Simulation summary

SCAN run on TaMoS2Se2 (space group P3m1, No. 156) finished: theoretical energy band gap = 0.00 eV
vdW-DF-cx run on ordered ScIn0.5Ga0.5O3 (space group P1, No. 1), P1 atomic arrangement with 50% mixed pairs (remark: doubtful: it includes the strain energy of another functional's geometry) finished: E_form = -2.72 eV atom⁻¹
LAK run on Al3N2Sb (space group P3m1, No. 156) finished: volume per atom = 16.6 Å³ per atom
PET-OMAD-S (machine-learned potential) run on Sc2PtZn (space group Fm-3m, No. 225) finished: softest optical mode frequency at q = 0 (negative if unstable) = 74.19 cm-1
DFT-PBEsol run on β-InGaO3, (001)-plane biaxial strain: +1.6% (remark: doubtful) finished: directional harmonic mean hole mass ⟨1/mh*⟩⁻¹ = 1.902 mₑ
HSE06@PBE run on PtTe2, 2D sheet, isotropic in-plane strain of +1% finished: theoretical minimum vertical band gap = 1.327 eV
rVV10 run on SnWS2Se2 (space group P3m1, No. 156) finished: bulk modulus = 42 GPa
DFT-PBEsol run on NbVW2Ge4Si4 (space group Pmmm) finished: theoretical energy band gap = 0.00 eV
DFT-HSE06 run on GaAl2N3 (space group P6_3mc, No. 186) (remark: doubtful: it includes the strain energy of another functional's geometry) finished: E_rel (reference: P3m1 ordering, 17% unlike pairs) = 0.719 meV per atom
MACE-MPA-0+D3(BJ) (machine-learned potential) run on Sc2Se2Te, sheet, +2.4% biaxial strain in its plane (remark: without LO-TO splitting) finished: highest optical phonon frequency at Γ = 269 cm-1
DFT-PBEsol run on TiMoH (space group Amm2, No. 38), (001)-plane biaxial strain: -0.8% finished: d_max from H to its first coordination shell = 1.826 angstrom, out-of-plane strain normal to (001) = 0.661 %
PBEsol+SOC run on α-Sn finished: D(E) averaged from about 0.2 eV below to about 0.2 eV above EF = 0.074 states/eV per atom